Relaxed structures from a DFT study of Mo(N(CH3)2)3 adsorbed on Si-terminated tetragonal MoSi2(112) precovered with 1.2 N(CH3)2 per nm²

They can include metastable forms and reference structures, such as a clean host or a free molecule. Learned potentials proposed many of the starting structures, and made any amorphous part.

A slab (C10H30Mo33N5Si80), relaxed in rev-vdW-DF2 with the first 64 atoms held:
158
Lattice="12.8556 0 0 -0.0108 12.8556 0 0 0 25" pbc="T T F"
Si 0.033 0.033 6
Si 6.461 0.033 6
Si 3.244 3.247 6
Si 9.672 3.247 6
Si 0.028 6.461 6
Si 6.456 6.461 6
Si 3.239 9.675 6
Si 9.667 9.675 6
Si 4.03 0.817 6.673
Si 10.458 0.817 6.673
Si 0.814 4.031 6.673
Si 7.242 4.031 6.673
Si 4.025 7.245 6.673
Si 10.453 7.245 6.673
Si 0.808 10.459 6.673
Si 7.236 10.459 6.673
Mo 1.63 1.631 7.321
Mo 8.058 1.631 7.321
Mo 4.841 4.845 7.321
Mo 11.269 4.845 7.321
Mo 1.624 8.059 7.321
Mo 8.052 8.059 7.321
Mo 4.836 11.273 7.321
Mo 11.263 11.273 7.321
Si 5.657 2.445 7.968
Si 12.085 2.445 7.968
Si 2.44 5.659 7.968
Si 8.868 5.659 7.968
Si 5.652 8.873 7.968
Si 12.079 8.873 7.968
Si 2.435 12.087 7.968
Si 8.863 12.087 7.968
Si 0.015 0.015 8.641
Si 6.443 0.015 8.641
Si 3.226 3.229 8.641
Si 9.654 3.229 8.641
Si 0.01 6.443 8.641
Si 6.438 6.443 8.641
Si 3.221 9.657 8.641
Si 9.649 9.657 8.641
Mo 4.042 0.829 9.289
Mo 10.47 0.829 9.289
Mo 0.826 4.043 9.289
Mo 7.253 4.043 9.289
Mo 4.037 7.257 9.289
Mo 10.465 7.257 9.289
Mo 0.82 10.471 9.289
Mo 7.248 10.471 9.289
Si 1.642 1.643 9.937
Si 8.069 1.643 9.937
Si 4.853 4.857 9.937
Si 11.281 4.857 9.937
Si 1.636 8.071 9.937
Si 8.064 8.071 9.937
Si 4.847 11.285 9.937
Si 11.275 11.285 9.937
Si 5.639 2.427 10.609
Si 12.066 2.427 10.609
Si 2.422 5.641 10.609
Si 8.85 5.641 10.609
Si 5.633 8.855 10.609
Si 12.061 8.855 10.609
Si 2.417 12.069 10.609
Si 8.845 12.069 10.609
Mo 3.238 3.23 11.242
Mo 0.024 0.023 11.287
Mo 6.445 0.021 11.261
Mo 9.664 3.23 11.261
Mo 0.01 6.446 11.263
Mo 6.445 6.452 11.261
Mo 3.229 9.665 11.258
Mo 9.655 9.662 11.253
Si 10.461 0.83 11.819
Si 7.238 4.032 11.846
Si 0.803 10.475 11.827
Si 7.214 10.453 11.84
Si 4.035 0.81 11.857
Si 0.811 4.03 11.859
Si 4.027 7.249 11.868
Si 10.445 7.233 11.856
Si 1.629 1.624 12.585
Si 8.066 1.632 12.736
Si 4.841 4.84 12.703
Si 1.651 8.05 12.743
Si 11.249 11.239 12.666
Si 11.292 4.836 12.797
Si 8.07 8.053 12.755
Si 4.827 11.302 12.784
Mo 2.421 5.644 13.137
Mo 8.823 12.038 13.149
Mo 5.638 2.415 13.156
Mo 12.068 2.388 13.194
Mo 8.839 5.621 13.163
Mo 5.616 8.844 13.162
Mo 12.031 8.824 13.167
Mo 2.375 12.06 13.189
Si 3.256 3.268 13.84
Si 6.459 6.445 13.837
Si 0.064 6.451 13.847
Si 9.681 9.642 13.845
Si 6.453 0.033 13.858
Si 9.69 3.219 13.864
Si 3.283 9.651 13.855
Si 10.468 0.67 14.209
Si 0.865 10.267 14.223
Si 0.081 0.009 14.252
Si 7.244 3.937 14.308
Si 7.251 10.335 14.303
Si 3.944 0.915 14.451
Si 0.915 3.961 14.454
Si 4.112 6.983 14.504
Si 10.465 7.093 14.497
Mo 1.662 1.67 15.084
N 0.258 0.191 16.162
N 10.48 7.149 16.238
N 4.087 7.22 16.247
N 3.796 0.973 16.265
H 11.694 3.495 16.293
N 0.952 3.676 16.262
H 1.983 7.37 16.258
H 3.633 11.713 16.32
H 11.465 1.5 16.415
H 8.86 5.824 16.421
H 12.11 8.475 16.352
H 1.658 11.481 16.369
H 4.471 2.977 16.455
H 2.919 4.45 16.488
H 6.176 7.247 16.546
C 2.854 7.718 16.835
H 2.829 8.832 16.846
C 11.975 0.684 16.939
C 12.508 3.879 16.923
C 0.828 11.936 16.92
C 4.029 12.538 16.928
C 4.529 2.021 16.989
C 9.47 6.492 17.046
C 5.259 7.672 16.98
C 11.335 8.04 17
H 5.36 8.779 16.965
H 5.118 12.373 17.046
H 5.599 1.754 17.082
C 1.997 4.318 17.07
H 12.331 4.96 17.079
H 0.067 11.158 17.129
H 11.235 12.729 17.133
H 1.664 5.317 17.402
H 10.756 8.874 17.446
H 8.798 7.229 17.53
H 9.939 5.89 17.849
H 11.829 7.494 17.828
H 12.323 1.073 17.913
H 12.485 3.376 17.904
H 2.752 7.373 17.881
H 1.219 12.301 17.886
H 3.565 12.514 17.928
H 4.11 2.145 18.002
H 2.213 3.71 17.966
H 5.192 7.345 18.033

A slab (C10H30Mo33N5Si80), relaxed in rev-vdW-DF2 with the first 64 atoms held:
158
Lattice="12.8556 0 0 -0.0108 12.8556 0 0 0 25" pbc="T T F"
Si 0.033 0.033 6
Si 6.461 0.033 6
Si 3.244 3.247 6
Si 9.672 3.247 6
Si 0.028 6.461 6
Si 6.456 6.461 6
Si 3.239 9.675 6
Si 9.667 9.675 6
Si 4.03 0.817 6.673
Si 10.458 0.817 6.673
Si 0.814 4.031 6.673
Si 7.242 4.031 6.673
Si 4.025 7.245 6.673
Si 10.453 7.245 6.673
Si 0.808 10.459 6.673
Si 7.236 10.459 6.673
Mo 1.63 1.631 7.321
Mo 8.058 1.631 7.321
Mo 4.841 4.845 7.321
Mo 11.269 4.845 7.321
Mo 1.624 8.059 7.321
Mo 8.052 8.059 7.321
Mo 4.836 11.273 7.321
Mo 11.263 11.273 7.321
Si 5.657 2.445 7.968
Si 12.085 2.445 7.968
Si 2.44 5.659 7.968
Si 8.868 5.659 7.968
Si 5.652 8.873 7.968
Si 12.079 8.873 7.968
Si 2.435 12.087 7.968
Si 8.863 12.087 7.968
Si 0.015 0.015 8.641
Si 6.443 0.015 8.641
Si 3.226 3.229 8.641
Si 9.654 3.229 8.641
Si 0.01 6.443 8.641
Si 6.438 6.443 8.641
Si 3.221 9.657 8.641
Si 9.649 9.657 8.641
Mo 4.042 0.829 9.289
Mo 10.47 0.829 9.289
Mo 0.826 4.043 9.289
Mo 7.253 4.043 9.289
Mo 4.037 7.257 9.289
Mo 10.465 7.257 9.289
Mo 0.82 10.471 9.289
Mo 7.248 10.471 9.289
Si 1.642 1.643 9.937
Si 8.069 1.643 9.937
Si 4.853 4.857 9.937
Si 11.281 4.857 9.937
Si 1.636 8.071 9.937
Si 8.064 8.071 9.937
Si 4.847 11.285 9.937
Si 11.275 11.285 9.937
Si 5.639 2.427 10.609
Si 12.066 2.427 10.609
Si 2.422 5.641 10.609
Si 8.85 5.641 10.609
Si 5.633 8.855 10.609
Si 12.061 8.855 10.609
Si 2.417 12.069 10.609
Si 8.845 12.069 10.609
Mo 6.449 0.021 11.247
Mo 0.017 6.45 11.242
Mo 0.016 0.025 11.263
Mo 3.227 3.235 11.26
Mo 9.663 3.238 11.29
Mo 6.447 6.444 11.263
Mo 3.228 9.663 11.254
Mo 9.655 9.658 11.26
Si 10.463 0.827 11.828
Si 7.251 4.036 11.828
Si 4.021 7.251 11.848
Si 0.814 10.455 11.848
Si 4.016 0.805 11.852
Si 0.817 4.023 11.856
Si 10.444 7.248 11.855
Si 7.224 10.444 11.852
Si 11.265 4.841 12.588
Si 8.031 1.604 12.659
Si 4.845 4.852 12.722
Si 1.631 8.066 12.712
Si 11.271 11.277 12.722
Si 1.628 1.656 12.811
Si 8.077 8.057 12.812
Si 4.849 11.286 12.802
Mo 5.613 2.395 13.156
Mo 12.024 2.421 13.195
Mo 2.423 5.628 13.152
Mo 8.845 5.597 13.195
Mo 5.626 8.836 13.156
Mo 12.048 8.856 13.152
Mo 8.813 12.043 13.156
Mo 2.399 12.061 13.155
Si 6.453 0.025 13.832
Si 3.242 3.254 13.848
Si 0.037 6.472 13.824
Si 9.673 9.673 13.848
Si 0.033 0.036 13.867
Si 6.459 6.459 13.868
Si 3.245 9.68 13.855
Si 10.398 0.729 14.228
Si 7.157 3.966 14.228
Si 9.694 3.265 14.261
Si 3.98 7.201 14.312
Si 0.768 10.41 14.311
Si 0.736 4.121 14.449
Si 10.54 7.168 14.449
Si 3.954 0.762 14.493
Si 7.179 10.385 14.492
Mo 11.314 4.892 15.091
N 3.984 0.785 16.233
N 9.882 3.451 16.173
N 7.202 10.416 16.233
H 0.385 2.087 16.346
N 0.55 4.201 16.263
H 8.501 6.79 16.335
N 10.613 6.976 16.262
H 11.252 1.851 16.393
H 5.419 2.318 16.351
H 8.265 4.801 16.403
H 1.242 6.199 16.43
H 12.604 7.687 16.438
H 5.665 8.993 16.407
H 8.748 11.836 16.35
H 2.537 12.117 16.407
C 10.434 2.333 16.939
C 0.787 2.917 16.942
C 8.759 3.986 16.944
C 9.324 7.199 16.937
C 4.889 1.613 17.007
C 1.265 5.257 16.992
C 11.661 7.697 16.998
C 6.264 9.661 17.043
C 8.035 11.316 17.006
C 3.209 12.711 17.043
H 1.875 2.748 17.059
H 2.327 4.981 17.137
H 9.144 8.285 17.055
H 11.373 8.755 17.149
H 9.653 1.577 17.157
H 8.013 3.195 17.16
H 5.645 0.997 17.536
H 7.425 12.08 17.53
H 5.573 10.332 17.59
H 3.873 12.014 17.592
H 2.608 0.395 17.792
H 4.336 2.192 17.772
H 6.797 9.046 17.795
H 8.607 10.76 17.775
H 10.835 2.697 17.902
H 0.323 2.91 17.943
H 9.12 4.388 17.908
H 9.319 6.732 17.936
H 0.804 5.413 17.982
H 11.819 7.231 17.986

A slab (C10H30Mo33N5Si80), relaxed in rev-vdW-DF2 with the first 64 atoms held:
158
Lattice="12.8556 0 0 -0.0108 12.8556 0 0 0 25" pbc="T T F"
Si 0.033 0.033 6
Si 6.461 0.033 6
Si 3.244 3.247 6
Si 9.672 3.247 6
Si 0.028 6.461 6
Si 6.456 6.461 6
Si 3.239 9.675 6
Si 9.667 9.675 6
Si 4.03 0.817 6.673
Si 10.458 0.817 6.673
Si 0.814 4.031 6.673
Si 7.242 4.031 6.673
Si 4.025 7.245 6.673
Si 10.453 7.245 6.673
Si 0.808 10.459 6.673
Si 7.236 10.459 6.673
Mo 1.63 1.631 7.321
Mo 8.058 1.631 7.321
Mo 4.841 4.845 7.321
Mo 11.269 4.845 7.321
Mo 1.624 8.059 7.321
Mo 8.052 8.059 7.321
Mo 4.836 11.273 7.321
Mo 11.263 11.273 7.321
Si 5.657 2.445 7.968
Si 12.085 2.445 7.968
Si 2.44 5.659 7.968
Si 8.868 5.659 7.968
Si 5.652 8.873 7.968
Si 12.079 8.873 7.968
Si 2.435 12.087 7.968
Si 8.863 12.087 7.968
Si 0.015 0.015 8.641
Si 6.443 0.015 8.641
Si 3.226 3.229 8.641
Si 9.654 3.229 8.641
Si 0.01 6.443 8.641
Si 6.438 6.443 8.641
Si 3.221 9.657 8.641
Si 9.649 9.657 8.641
Mo 4.042 0.829 9.289
Mo 10.47 0.829 9.289
Mo 0.826 4.043 9.289
Mo 7.253 4.043 9.289
Mo 4.037 7.257 9.289
Mo 10.465 7.257 9.289
Mo 0.82 10.471 9.289
Mo 7.248 10.471 9.289
Si 1.642 1.643 9.937
Si 8.069 1.643 9.937
Si 4.853 4.857 9.937
Si 11.281 4.857 9.937
Si 1.636 8.071 9.937
Si 8.064 8.071 9.937
Si 4.847 11.285 9.937
Si 11.275 11.285 9.937
Si 5.639 2.427 10.609
Si 12.066 2.427 10.609
Si 2.422 5.641 10.609
Si 8.85 5.641 10.609
Si 5.633 8.855 10.609
Si 12.061 8.855 10.609
Si 2.417 12.069 10.609
Si 8.845 12.069 10.609
Mo 3.223 9.66 11.247
Mo 9.651 9.66 11.25
Mo 0.021 0.015 11.27
Mo 6.449 0.021 11.251
Mo 3.23 3.231 11.251
Mo 9.662 3.238 11.252
Mo 6.436 6.448 11.271
Mo 0.026 6.458 11.278
Si 4.03 0.811 11.845
Si 0.816 4.027 11.842
Si 4.021 7.24 11.843
Si 10.439 7.257 11.843
Si 0.802 10.455 11.845
Si 7.229 10.46 11.846
Si 10.445 0.813 11.853
Si 7.239 4.016 11.853
Si 1.623 8.051 12.608
Si 1.644 1.631 12.736
Si 11.275 4.843 12.735
Si 8.059 8.068 12.744
Si 4.841 11.275 12.712
Si 8.075 1.647 12.807
Si 4.849 4.848 12.764
Si 11.268 11.28 12.774
Mo 5.62 2.414 13.158
Mo 12.04 2.406 13.172
Mo 2.418 5.622 13.18
Mo 8.824 5.615 13.17
Mo 5.605 8.848 13.162
Mo 12.05 8.849 13.178
Mo 2.407 12.044 13.163
Mo 8.834 12.048 13.157
Si 6.472 0.022 13.848
Si 9.666 3.242 13.842
Si 3.186 9.625 13.83
Si 0.031 0.03 13.854
Si 3.26 3.233 13.855
Si 0.062 6.471 13.913
Si 6.454 6.459 13.854
Si 9.679 9.661 13.857
Si 4.03 0.725 14.31
Si 0.814 3.913 14.288
Si 10.466 7.105 14.284
Si 7.225 10.377 14.311
Si 4.02 7.19 14.41
Si 0.767 10.437 14.418
Si 10.394 0.746 14.494
Si 7.173 3.963 14.494
Mo 1.552 7.995 15.204
H 12.213 5.661 16.149
N 10.409 0.772 16.235
N 7.191 3.988 16.234
N 3.731 7.408 16.195
N 0.958 10.192 16.211
H 4.568 9.348 16.34
H 11.955 2.194 16.368
H 5.771 2.447 16.401
H 3.121 5.391 16.426
H 8.6 5.546 16.366
H 11.798 9.576 16.443
H 2.897 11.034 16.357
H 8.858 12.206 16.399
N 0.709 7.151 16.848
H 4.806 5.729 16.936
C 3.772 6.123 16.924
C 4.525 8.413 16.914
C 12.519 10.253 16.921
C 1.953 11.01 16.918
H 12.116 11.284 16.884
C 9.468 0.014 17.038
C 11.245 1.662 17.018
C 6.435 3.046 17.039
C 8.076 4.83 17.016
H 1.6 12.053 17.023
C 12.612 6.08 17.083
H 5.565 8.061 17.057
H 8.777 0.685 17.588
H 7.107 2.356 17.587
H 10.635 2.418 17.555
H 8.839 4.227 17.55
H 0.229 5.253 17.653
H 11.756 6.442 17.689
H 11.82 1.095 17.776
H 5.818 3.576 17.791
H 7.506 5.398 17.777
H 9.987 12.25 17.789
H 4.085 8.608 17.906
H 2.135 10.603 17.927
H 3.44 6.259 17.963
H 12.645 9.968 17.976
C 1.136 7.647 18.15
H 1.877 8.449 18.053
H 0.273 8.029 18.728
H 1.577 6.832 18.756
